We ran perturbation theory (r2SCAN) on tetragonal Mg3HgTe4 (space group I-42m) (temperature: 900, bands: hse06, carriers: holes, doping: 19) and found that its electronic permittivity, as AMSET was given it is 6.1. We ran Boltzmann equation in the hybrid HSE06, with O's mass set to 300 on trigonal AlGeO3 (space group P-31m) (temperature: 300, mass of: O, mass: 300.0) and found that its mean lattice thermal conductivity at 300 K by the Boltzmann equation in HSE06, with one element's mass changed is 17.38 W/(m K), its lattice thermal conductivity in its best direction at 300 K by the Boltzmann equation in HSE06, with one element's mass changed is 19.36 W/(m K), its lattice thermal conductivity in its worst direction at 300 K by the Boltzmann equation in HSE06, with one element's mass changed is 13.42 W/(m K), its ratio of the best direction's lattice thermal conductivity to the worst's at 300 K by the Boltzmann equation in HSE06, with one element's mass changed is 1.44, its mean lattice thermal conductivity with one isotope of each element at 300 K by the Boltzmann equation in HSE06, with one element's mass changed is 17.52 W/(m K) and its mean width of the phonons, as a share of their frequency, at 300 K by the Boltzmann equation in HSE06, with one element's mass changed is 1.00 %. We ran HSE on tetragonal Sr3Ga2O6 (space group I4/mmm) and found that its static permittivity is 16.2. When the (103) surface of LaHf2Ir2 (space group I4/mmm) is calculated with r²SCAN, the work function is 3.31 eV.